Task: estimate the PBEsol on HSE06 geometries result for Ga-site Fe in beta-Ga₂O₃ (charge 0, spin 5/2, on the Ga site with 6 O at a mean 2.00 Å, about Cs symmetry, nucleus: Ga with 4 O at 1.83 to 1.86 Å, 3.3 Å from the atom with the most spin, mean of 2 alike).
Answer: ⁶⁹Ga quadrupole coupling constant 14.1 MHz and integrated spin magnetization in the atom's Voronoi volume 0.009 electrons